DFT results

We ran r2SCAN on Sc2HgIn [Fm-3m] and found that its DOS near EF (about ±0.2 eV) is 0.868 states/eV per atom and its Fermi velocity averaged over the Fermi surface is 2.777 10⁵ m/s.
We ran HSE12 on Hf2NbIn [P4/mmm] and found that its DOS near EF (about ±0.2 eV) is 0.560 states/eV per atom.
We ran r2SCAN+rVV10 on Sc4Te3 [R-3m] (in the unit cell of Sc4Se3) and found that its DOS near EF (about ±0.2 eV) is 0.501 states/eV per atom.
We ran PBEsol on B19 WIr (ε_biax = +0.8% in the (001) plane) and found that its DOS near EF (about ±0.2 eV) is 0.604 states/eV per atom, its Fermi velocity averaged over the Fermi surface is 5.894 10⁵ m/s, its strain energy per atom is 4.189 meV/atom and its mean in-plane normal stress in the tension-positive convention is 5.888 GPa.
We ran r2SCAN on Cr6N [P-31m] and found that its DOS near EF (about ±0.2 eV) is 1.079 states/eV per atom.
When Hf3S2SeTe3 [R3] (ε_biax = -1% in the (0001) plane) is calculated with optB88-vdW, the DOS near EF (about ±0.2 eV) is 0.176 states/eV per atom.
When Y2NiN2 [I4/mmm] is calculated with PBEsol, the DOS near EF (about ±0.2 eV) is 0.255 states/eV per atom, the Hill-averaged shear modulus GH is 91.38 GPa, the Young's modulus E in the Hill approximation is 229.2 GPa, the C11 is 288.7 GPa, the C12 is 95.56 GPa and the C13 is 70.68 GPa.
We ran r2SCAN on MoPAs [Cmc21] (-2.25% biaxial strain in the (001) plane, other dimensions held) and found that its DOS near EF (about ±0.2 eV) is 0.146 states/eV per atom, its strain energy per atom is 21.69 meV/atom and its mean in-plane normal stress in the tension-positive convention is -10.29 GPa.
When Zr2PdPt3Al2 [P3m1] is calculated with HSE06, the DOS near EF (about ±0.2 eV) is 0.446 states/eV per atom.
When Mg4IrCu [I422] is calculated with LAK, the DOS near EF (about ±0.2 eV) is 0.199 states/eV per atom.
We ran MS-B86bl on YNi2Al [P63/mmc] (in the unit cell of ScNi2Al) and found that its DOS near EF (about ±0.2 eV) is 0.557 states/eV per atom.
When Zr4C2SbS [P-6m2] is calculated with r2SCAN, the DOS near EF (about ±0.2 eV) is 0.366 states/eV per atom.
When Ba2GaO4 [I4/mmm] is calculated with WC, the DOS near EF (about ±0.2 eV) is 1.256 states/eV per atom.
When MgYPdAg [F-43m] is calculated with r2SCAN+D3(BJ), the DOS near EF (about ±0.2 eV) is 0.606 states/eV per atom and the Fermi velocity averaged over the Fermi surface is 6.414 10⁵ m/s.
When PdSnTe4 [C2/m] is calculated with LDA (VWN), the DOS near EF (about ±0.2 eV) is 0.301 states/eV per atom.
When AuSb [P21/m] is calculated with HSE06, the DOS near EF (about ±0.2 eV) is 0.358 states/eV per atom and the Fermi velocity averaged over the Fermi surface is 12.06 10⁵ m/s.